Calculated properties

compound	symmetry	case	method	remark	result
tetragonal ordered Ge₀.₂₅Si₀.₇₅	P4̄m2, #115	Br substitutional on Ge, ordered alloy	DD-RSH-CAM	a further charge may be stable; this method missed its lab check	lowest thermodynamically stable charge state 0.00 e
fcc Cu	-	Re at a substitutional site	RPBE	the same calculation in PBEsol missed its lab check	defect relaxation volume 3.6 Å^3; dE_f/dε for biaxial strain in the (111) plane, tension positive -36 meV/%; strain derivative of the defect formation energy under uniaxial tension along [100] -5 meV/%